Computed values

When Zn5CdSnO8 (No. 71) is calculated with DFT-HSE06, the energy of formation is -1.4 eV/atom.
We ran LDA+U on BaSrCu2O8 (P1) (remark: doubtful: it includes the strain energy of another functional's geometry) and found that its energy of mixing from BaCuO4 and SrCuO4 in the P-1 structure is 8.415 meV/atom.
When the (101) face of Mn3Si4 (No. 139) (8.5 Å thick) is calculated with r2SCAN+rVV10, the density of states within about 0.2 eV of the Fermi level is 0.391 states/eV per atom, the spin polarisation near the Fermi level is -35.10 % and the largest spin moment on one atom is 3.688 μB.
When Pb4Cd3S5Te2 (P1) is calculated with DFT (LDA), the theoretical widest gap near the Fermi level is 0.561 eV and the theoretical gap between filled and empty levels is 0.561 eV.
When neutral oxygen at an interstitial site in Co5Se8 (No. 119) (supercell of 26 atoms, under cobalt-rich conditions) is calculated with DFT-PBEsol, the defect formation energy is -0.2 eV.
When the (11-20) face of Ba2Rh (No. 164) (6.6 Å thick) is calculated with BEEF-vdW, the work function is 2.4 eV.
When the (001) face of EuCrO3 (No. 62) (8.0 Å thick) is calculated with DFT-PBEsol (remark: not the ground state; doubtful: a label or description may not fit the structure that was computed), the mean distance to the nearest neighbour is 1.970 Å, the distance between the film's outermost nuclei is 7.239 Å and the shortest distance between two atoms is 1.767 Å.
When a (111) film of Mn3Rh (about 8 Å thick, with Ir for the outermost Mn) is calculated with rVV10 (remark: doubtful), the density of states within about 0.2 eV of the Fermi level is 1.230 states/eV per atom.
We ran DFT-r2SCAN on an arsenic substitutional on antimony in GaAlSb2 (No. 21) (1 out of 16) and found that its lattice constant b is 7.642 Å and its lattice constant c is 7.671 Å.
When Sc4InGeC2 (No. 187) is calculated with DFT-r2SCAN, the volume is 18 Å³/atom.
When the (11-20) surface of KCrS2 (P-3m1) (7.2 Å film) is calculated with mBEEF (remark: doubtful: it includes the strain energy of another functional's geometry), the surface energy is 0.5 J/m2.
We ran DFT-HSE06 on Y6Al2O (No. 225) and found that its Poisson's ratio (Hill average) is 0.240.